Simulation summary

compound  symmetry  case  theory  result
skutterudite Ge3Rh2S3  -  -  r²SCAN's bands fitted to HSE06's (with spin-orbit coupling)  energy gap Eg of the band structure used, at the HSE06+SOC level 1.13 eV
α-silver gallium oxide  R-3m, no. 166  temperature: 300  Boltzmann equation in the hybrid HSE06  direction-averaged lattice thermal conductivity κ_lat at 300 K from the HSE06 phonon BTE 22.43 W/mK; smallest principal value of the HSE06 BTE lattice thermal conductivity tensor at 300 K 19.16 W/mK; HSE06 Boltzmann-transport lattice thermal conductivity anisotropy (highest/lowest direction) at 300 K 1.51; mean relative phonon linewidth at 300 K (BTE, HSE06) 1.63 %; proportion of lattice thermal conductivity due to interband phonon tunnelling at 300 K (Boltzmann transport, HSE06) 0.78 %
LaO9Ta3  Pnma, no. 62  -  Boltzmann equation in the hybrid HSE06  proportion of lattice thermal conductivity due to interband phonon tunnelling at 300 K (Boltzmann transport, HSE06) 23.73 %; mean relative phonon linewidth at 300 K (BTE, HSE06) 2.65 %
3C-SiC  F-43m  -  perturbation theory for phonon-assisted absorption (PBEsol, moved to HSE06's band edges)  phonon-assisted absorption coefficient at Eg + 0.2 eV and 10 K 5 per cm; phonon-assisted absorption coefficient α just above Eg 7 per cm